First-principles data

Calculations on Fm-3m LaS(100) on Fm-3m PbS(100) with r2SCAN+rVV10 with HSE06 band edges (remark: this method failed a lab check: a barrier's change between two metals on one substrate) yield a p-type SBH of 1.17 eV.